1. tetragonal MnAg4 (I4/m, No. 87), transition: Curie: r²SCAN linear response, Monte Carlo Curie temperature from linear response 400 K